DFT results

HSE06 hybrid DFT run on NaLuW2O8 (C2/c, monoclinic) finished: formation energy = -2.51 eV/atom
r2SCAN meta-GGA run on LaPtBi (P6_3mc, hexagonal) finished: formation energy = -1.09 eV/atom
r2SCAN meta-GGA run on CsKAu2 (Fm-3m) finished: formation energy = -0.30 eV/atom
r2SCAN+U run on Mg2VO3 (C2/m) finished: formation energy = -2.74 eV/atom
r2SCAN meta-GGA run on Li2YBO4 (I-42m) finished: formation energy = -2.84 eV/atom
r2SCAN meta-GGA run on Li3SrTaO5 (P-1, triclinic) finished: formation energy = -2.72 eV/atom
r2SCAN meta-GGA run on RbHg3 (P63/mmc), no spin finished: formation energy = -0.24 eV/atom
r2SCAN+rVV10 run on Bi2Hf5S13 (C2/m, monoclinic) finished: formation energy = -1.36 eV/atom
r2SCAN meta-GGA run on SrEuSe4 (P4/nbm, tetragonal) finished: formation energy = -1.56 eV/atom
r2SCAN meta-GGA run on FeAl2B2 (Fmmm) finished: formation energy = 0.19 eV/atom
r2SCAN meta-GGA run on Li3LuF6 (R-3, rhombohedral) finished: formation energy = -3.57 eV/atom
r2SCAN+U run on BaYb2NiO5 (Immm, orthorhombic) finished: formation energy = -2.89 eV/atom
DFT (PBE) run on K2LiBaCl5 (I4/mcm) finished: formation energy = -2.15 eV/atom
r2SCAN meta-GGA run on Ca2MgIr3 (P6_3/mmc, hexagonal) finished: formation energy = -0.45 eV/atom
DFT (PBE) run on Ta2RePd (P4/mmm, tetragonal) finished: formation energy = -0.23 eV/atom
PBE+U run on VO (P63/mmc) finished: formation energy = -2.04 eV/atom; vs experiment: VO (face-centred cubic, Fm-3m): formation enthalpy -431.8 kJ/mol (298 K)
r2SCANh run on CuBe2GaSe4 (I-42m, tetragonal) finished: formation energy = -0.78 eV/atom
HSEsol run on CsPd2AuSe4 (C2/m, monoclinic) finished: formation energy = -0.61 eV/atom
r2SCAN+D4 run on SOCl2·H2O (P2_1, monoclinic) finished: formation energy = -0.83 eV/atom
r2SCAN meta-GGA run on Zr2Co3Be (R-3m) finished: formation energy = -0.21 eV/atom
r2SCAN meta-GGA run on BaMnBiSb (I4/mmm, tetragonal) finished: formation energy = -0.78 eV/atom
r2SCAN meta-GGA run on Ba2Ni3Pd12Ag2 (R-3m), no spin finished: formation energy = -0.18 eV/atom
r2SCAN+rVV10 run on Hg2O (C2/c, monoclinic) finished: formation energy = -0.27 eV/atom
r2SCAN+rVV10 run on LiBaSrPt3 (R3m, rhombohedral) finished: formation energy = -0.77 eV/atom